HSEsol run on α-copper indium diselenide finished: K0 = 65 GPa; vs experiment: bulk modulus 53.6 GPa (chalcopyrite)
RPBE, Reuss's bound, as under hydrostatic pressure run on argutite (germania) finished: K0 = 170 GPa; vs experiment: bulk modulus 257.6 GPa (rutile structure, 298 K, adiabatic)